zinc-blende ZnS, Al_Zn-V_Zn pair, charge -1 / DFT (r2SCAN) (remark: such values missed their lab check, which had only other elements) / initial-state S 2p binding-energy shift from the perfect crystal (one atom 1.3 Å from the defect's centre) -0.84 eV / initial-state S 2p binding-energy shift from the perfect crystal (mean over 2 atoms 2.9 Å from the defect's centre) -1.29 eV / initial-state S 2p binding-energy shift from the perfect crystal (mean over 2 atoms 3.0 Å from the defect's centre) -0.03 eV / initial-state Zn 2p binding-energy shift from the perfect crystal (mean over 2 atoms 3.2 Å from the defect's centre) -0.40 eV / initial-state Zn 2p binding-energy shift from the perfect crystal (mean over 2 atoms 3.3 Å from the defect's centre) -0.48 eV / initial-state S 2p binding-energy shift from the perfect crystal (one atom 3.9 Å from the defect's centre) -1.36 eV